* surface reaction CH3NHCCH* → CH3NCCH* + H* over θ-CuAl2(101) (Al/Cu termination): rev-vdW-DF2 (remark: the surface itself rearranges) d(N–H) at the transition state for the bond being cleaved 1.58 Å, magnitude of the TS imaginary frequency with the slab atoms held fixed 1088 cm^-1, transition-state net Bader charge of the adsorbate -1.95 e, ZPE correction to the forward barrier -0.23 eV